First-principles data

With rMS-RPBEl, we obtain for a (010)-oriented double perovskite Ca₂CoTeO₆ surface (11.2 Å film) an electron affinity of 4.38 eV.
Calculations on a (110)-oriented In₃P₂Sb surface in No. 36 (4.2 Å film) with HSE06 yield an electron affinity of 3.23 eV.
Calculations on a (010)-oriented Cs₂Cd₂SPo₂ surface in No. 12 (11.8 Å film) with BLYP yield an electron affinity of 2.49 eV.
With r2SCAN, we obtain for a (100)-oriented AgF₂ surface in No. 140 (8.3 Å film) an electron affinity of 7.25 eV.
Calculations on the (100) surface of CsCdInP2 in C2/m (20.5 Å film) with rev-vdW-DF2 yield an electron affinity of 3.17 eV.
With HSE06, we obtain for the (010) surface of KTlCu2Cl4 in I222 (14.7 Å film) an electron affinity of 2.69 eV.
With LDA, we obtain for a sheet of Bi5SbSe2Te7 in Cm (1 layer) an electron affinity of 4.57 eV.
Calculations on the (11-20) surface of SrRhF6 in R-3m (3.6 Å film) with PBEsol+SOC yield an electron affinity of 6.90 eV.